Crystal; Space group; Case; Theory; Remark; Result
BiSbSe₃; -; sheet, double layer, interlayer rotation 180°, Se at the Sb top site; rev-vdW-DF2; -; electron affinity 5.22 eV
KInOSe; Pmm2; -; PBE+D3(BJ); -; atomic volume 25.9 A^3/atom
GeSnO₄; P2₁/m; -; DFT-PBEsol; doubtful; directionally averaged hole effective mass (harmonic mean) 2.148 m_e
PdPtGe₂; P2₁/c; superlattice, 2/2 stacking; DFT-PBE; -; "crystal density 11.10 g cm⁻³; mean distance to the closest neighbouring atom 2.514 Å; unit-cell edge length a 7.360 Å; cell length b 6.246 Å; c lattice constant 5.818 Å; conventional unit-cell parameter β 90.09 degrees"
GaSb; -; sheet, two layers, turned 180°, Sb over Ga; r²SCAN+D3(BJ); -; electron work function 4.43 eV
CoPtNi2; P2/m; -; PET-OMat-S (machine-learned potential); -; K0 179 GPa
LaPtGe; I4₁md; -; r²SCAN+rVV10; doubtful: it includes the strain energy of another functional's geometry; ΔEf -1.21 eV per atom
Fe₂CoNiB₄; Pmm2; superlattice, 1/1 stacking; WC; -; net magnetization 0.15 Bohr magnetons per atom